DFT results

When Ga$_{3}$InK$_{4}$S$_{8}$ in #1 is calculated with WC (remark: doubtful: it includes the strain energy of another functional's geometry), the mixing energy relative to KInS$_{2}$ and KGaS$_{2}$ in the Pna21 structure is 2.745 meV/atom.